Formula; Space group; Case; Functional; Remark; Result
(100) BaGe2IrRu surface; I-4m2, tetragonal; 17.1 Å film; r²SCAN+SOC; -; work function 3.76 eV
(110) Ga3Mg4Pt2 surface; C2/m, monoclinic; 8.1 Å film; DFT-LDA; -; electronic density of states near the Fermi level (within about 0.2 eV) 0.468 states/eV per atom
ordered Cs0.2Rb0.8Br; Immm, orthorhombic; -; HSE06 hybrid DFT; -; calculated minimum direct band gap 5.367 eV
MoTaW2; P4mm, tetragonal; Ta(W)^{0} defect (8-fold site), 32-atom cell; r2SCAN meta-GGA; -; electronic density of states near the Fermi level (within about 0.4 eV) 0.426 states/eV per atom
(001) Ba2O4Ta surface; I4/mmm, tetragonal; 13.3 Å film; HSE06 hybrid DFT; doubtful; work function 2.64 eV
CaMgP; I4/mmm, tetragonal; -; DFT (PBEsol); -; "Hill-averaged shear modulus GH 46.55 GPa; Hill-averaged Young's modulus 110.6 GPa; elastic stiffness c11 112.0 GPa; elastic stiffness c12 46.00 GPa; elastic stiffness c13 20.28 GPa; elastic stiffness c33 134.0 GPa"
AuMg4P4Pd9; Cmmm, orthorhombic; middle pair; r2SCAN meta-GGA; -; electronic density of states near the Fermi level (within about 0.4 eV) 0.229 states/eV per atom
SrReSi; P4/nmm; -; HSE06 hybrid DFT; -; volume per atom 23.9 Å^3/atom
In3As2Sb; P-3m1; neutral Sb-on-As antisite, 24-atom cell, from the pure elements; MS-PBEl; doubtful: it includes the strain energy of another functional's geometry; defect formation enthalpy ΔHf 0.35 eV
Fe2Pt2PdNi3; P4mm; neutral Ni vacancy (next to 4 Fe, 4 Ni and 4 Pt), 32-atom cell; DFT (PBEsol); -; "electronic density of states near the Fermi level (within about 0.4 eV) 0.971 states/eV per atom; spin polarization near the Fermi level -54.56 %; net spin magnetisation per cell 35.87 μ_B; largest atomic spin magnetic moment 3.135 μ_B"
GaLaNi2; R-3m, rhombohedral; -; DFT (PBEsol); -; "elastic stiffness c13 58.84 GPa; elastic stiffness c33 127.8 GPa; elastic stiffness c44 21.39 GPa; ν_VRH 0.335; polycrystalline longitudinal elastic wave velocity vl 4.260 km s⁻¹; transverse elastic wave velocity in the polycrystal 2.122 km s⁻¹"
ClTl; Fm-3m, cubic; Pb(Tl) defect, 1 in 16; vdW-DF3-opt1; doubtful: it includes the strain energy of another functional's geometry; substitutional energy 1.21 eV
W2Zr; P6_3/mmc, hexagonal; -; r2SCAN meta-GGA; -; incompressibility 221 GPa
YTiIr2Al; I-4m2; (100) surface, 6.0 Å film; DFT-LDA; doubtful: it includes the strain energy of another functional's geometry; surface energy 2.08 J m-2
HfPTi; P31m, trigonal; Mn(Hf) defect, 1 in 9; r2SCAN meta-GGA; -; "a 6.760 Å; lattice constant c 3.614 Å; average distance from the dopant site to its 11 nearest neighbors 2.848 Å; ΔV/V (per-atom volumes) -0.553 %"
CoPt5; P-62m, hexagonal; Au(Pt) defect (next to 2 Co and 10 Pt), 1 in 30; SevenNet-l3i5 (machine-learned potential); -; substitutional energy 0.51 eV